Computed values

Formula	Symmetry	Case	Theory	Remark	ΔEf [eV per atom]
CuCr2S4	Fd-3m	started as I41/amd	DFT (PBEsol)	-	-0.66
Pb5SSe2Te2	R-3m	R-3m order with 43% unlike pairs	r2SCAN meta-GGA	-	-0.60
Ge2Te2Se	Cmc21	-	HSE06 hybrid DFT	doubtful: it includes the strain energy of another functional's geometry	-0.02
CsMnFeCl6	P-31c	-	MACE-MPA-0 (machine-learned potential)	not the ground state	-1.30
Ag3POS3	Cm	-	HSE06 hybrid DFT	-	-0.51
NbSnTe4	-	sheet	r2SCAN meta-GGA	-	-0.18
VMoN2	P-6m2	-	HSE06 hybrid DFT	-	-0.80
Sc3RuCo2Ga3	P-62m	-	SevenNet-l3i5 (machine-learned potential)	-	-0.56
Mn3Ga4	Immm	-	SevenNet-l3i5 (machine-learned potential)	-	-0.03
Sc4S3Te3	Cm	-	rev-vdW-DF2	-	-1.56
ThTeF2	Pmmn	-	SCAN+rVV10	doubtful: it includes the strain energy of another functional's geometry	-3.29
Pb5Se4Te	P63/mmc	-	PET-OMat-S (machine-learned potential)	-	-0.45
MnIr4CuGa2	P4/mmm	-	PET-OMat-S (machine-learned potential)	not the ground state	-0.26
LuPt2Al	Fm-3m	-	r²SCAN+SOC	-	-1.10
Ta2Mn3Co	R-3m	-	SCAN	doubtful: it includes the strain energy of another functional's geometry	-0.05
NaCaP	F-43m	-	DFT-LDA	-	-0.87
ZnGeO3	Amm2	-	DFT (PBEsol)	-	-1.60
2H-LiTaSe2	P63/mmc	-	DFT (PBEsol)	-	-1.05
Ba8Cu3Au3Zn2	P1	-	DFT (PBEsol)	-	-0.28
SrPbF6	R-3	-	HSE06 hybrid DFT	-	-2.81
NbVInC	P-3m1	-	RPA@r²SCAN	-	-0.45
Cu3AgCd2Si2Se8	C2	-	WC	doubtful: it includes the strain energy of another functional's geometry	-0.34
RuCoNiAl3	P-3m1	P-3m1 order with 0% unlike pairs	DFT-LDA	doubtful: it includes the strain energy of another functional's geometry	-0.67
Cu2CdSiS2Se2	C2	-	DFT-LDA	doubtful: it includes the strain energy of another functional's geometry	-0.46